Calculated properties

BEEF-vdW on rev-vdW-DF2 geometries run on pristine (111) facet of Ni, ordered monolayer of the carboxylic acid C12H25NO2 (R-COOH → RCOO* + ½ H2, R = 11-aminoundecyl), 3.85 molecules per nm², 1 per cell (remark: not checked against measurements; uncertain by about 0.2 μB) finished: change in slab spin moment due to the molecular overlayer (ferromagnetic state) = 0.1 μB per molecule